Simulation summary

H interstitial near the nitrided SiO2/4H-SiC interface on the polar faces, 4.9 Å into the 4H-SiC from interface 1, the Si face, (0001), of 4H-SiC against nitrided SiO2, bonded to 1 C + 1 Si at charge +1, bonded to 2 Si at charge -1 by HSE06 hybrid DFT (remark: one site in one model) => integrated spin density in charge state +1 0.00 μ_B, minimum bond length at the H atom (H–C bond), charge state +1 1.103 Å, IAO charge of the H atom, charge state +1 0.23 e
an O vacancy near the interface of amorphous Al2O3 on amorphous InGaZnO4, 1.2 Å into the amorphous Al2O3 from interface 1, at a site bonded to 2 Al + 1 Ga by HSE06 hybrid DFT (remark: one site in one model) => integrated spin density in charge state +1 1 μ_B, shortest Al-Ga internuclear distance across the vacancy with the defect in charge state +1 2.98 Å, Hirshfeld spin population of the most spin-polarized atom, Ga, charge state +1 0.43 μ_B
H_i at the a-SiO2/a-InGaZnO4 interface (model no. 2), 2.0 Å deep in the amorphous SiO2 measured from interface #2, number of bonds: 1 to O for charge +1 e, 1 to Ga and 1 to In for charge -1 e by HSE06 hybrid DFT (remark: one site in one model; its depth differs with its charge) => integrated spin density in charge state -1 0.00 μ_B, minimum bond length at the H atom (H–In bond), charge state -1 1.805 Å, IAO charge of the H atom, charge state -1 -0.22 e
SiO2 on Si(001), Si dangling bond (backed by three Si, a model of the Pb1 centre) near the interface, 0.7 Å into the Si from interface 2 by HSE06 hybrid DFT (remark: one site in one model) => integrated spin density in charge state 0 1 μ_B, minimum bond length at the Si atom (Si–Si bond), charge state 0 2.331 Å, IAO charge of the Si atom, charge state 0 -0.12 e, Hirshfeld spin population of the most spin-polarized atom, Si, charge state 0 0.60 μ_B